A C atom (bonded to 4 C) of intact adsorbed dicobalt hexacarbonyl tert-butylacetylene on fluorinated monoclinic HfO<sub>2</sub>(-111) surface (18.3 F/nm²) (surface coverage 0.76 nm⁻²) was studied in r2SCAN ΔSCF on r2SCAN+rVV10 geometries (remark: not checked against measurements; the surface is metastable, as it has a lower form; a bond of the surface opens), where its initial-state part of the C 1s shift (relative to C bonded to 4 C in gaseous CCTBA) equals 0.79 eV.
A C atom (in C6H14N; bonded to 3 H and C; one of 4 alike) of the adsorbed product of the step SiH3* → SiH2* + H* (earlier: SiH3(NiPr2) dissociates at its bond to NiPr2) on clean TiN(100) slab (surface coverage 0.86 nm⁻²) was studied in r2SCAN ΔSCF on r2SCAN+rVV10 geometries (remark: not checked against measurements; the product may have lower forms), where its initial-state contribution to the C 1s core-level shift relative to C bonded to 3 H and C in gas-phase SiH<sub>3</sub>(NiPr<sub>2</sub>) (work function of the adsorbate-free surface added) equals -0.45 eV.
A C atom (in C3H9Si; bonded to 3 H and Si; one of 3 alike) of the adsorbed product of the step O-H* + SiMe3(NMe2) → O-SiMe3* + HNMe2 on hydroxylated α-Al<sub>2</sub>O<sub>3</sub>(1-102) (4.1 terminal OH/nm², 4.1 bridging OH/nm²) (surface coverage 0.82 nm⁻²) was studied in r2SCAN ΔSCF on r2SCAN+rVV10 geometries (remark: not checked against measurements; the product may have lower forms), where its initial-state term of the carbon 1s core-level shift (CLS), taking carbon bonded to 3 H and Si in an isolated (CH₃)₃SiN(CH₃)₂ molecule as zero equals -0.20 eV.
Within r2SCAN ΔSCF on r2SCAN+rVV10 geometries, a C atom (in C3H9Si; bonded to 3 H and Si; one of 3 alike) of the adsorbed product of the step O-H* + SiMe3(NMe2) → O-SiMe3* + HNMe2 on α-cristobalite SiO<sub>2</sub>(101) with OSiMe3 and OH coverages of 2.4 and 2.4 nm⁻² (surface coverage 0.61 nm⁻²) (remark: not checked against measurements; one of several forms of this termination; the product may have lower forms) is found to have an initial-state term of the carbon 1s core-level shift (CLS), taking carbon bonded to 3 H and Si in an isolated (CH₃)₃SiN(CH₃)₂ molecule as zero of -0.08 eV.